Computed values

Ni_5/RuO$_{2}$(110) (clean surface), lowest-energy 3D or upright configuration by DFT (PBEsol) (remark: the slab's magnetism may be an artefact) => d$_{min}$(Ni-Ni) in the cluster 2.29 angstrom, closest contact with a surface O atom 1.83 angstrom, q$_{B}$(cluster) 1.49 e, sum of the Hirshfeld spin moments of the cluster atoms 3.4 μ_B, cluster–support adhesion energy, E$_{adh}$ (gas-phase cluster fixed in the adsorbed geometry as reference, positive for binding) 9.08 eV